DFT results

HgZnS2 [Cm] / hybrid DFT (HSE06) / formation energy -0.6 eV per atom
MgPt2Zn3 [P6/mmm] / hybrid DFT (HSE06) / formation energy -0.6 eV per atom
HgSn3Te3Se [Amm2] / MS-PBEl / formation energy -0.2 eV per atom
Ir4Ga3Si [P4/mmm] / DFT (PBEsol) / formation energy -0.4 eV per atom
Pb3Si2C3 [Fmm2] / PET-OMat-S (machine-learned potential) / formation energy 0.7 eV per atom
TiTaC [P2_1/m] / vdW-DF2 / formation energy -0.6 eV per atom
Co4NiPtGa6 [I4/mmm] / DFT (r2SCAN) / formation energy -0.3 eV per atom
CuCNS [P6_3mc] / DFT (r2SCAN) / formation energy 0.1 eV per atom
ZrNb3Pd4Ga4 [Cm] / DFT (r2SCAN) / formation energy -0.5 eV per atom
LaAuZn2Sn [Imm2] / PET-OMat-S (machine-learned potential) / formation energy -0.5 eV per atom
SrSnAs [Cmcm] / hybrid DFT (HSE06) (remark: doubtful: it includes the strain energy of another functional's geometry) / formation energy -0.6 eV per atom
Be2ZnCdSe4 [I-4] / r2SCAN+rVV10+SOC / formation energy -0.8 eV per atom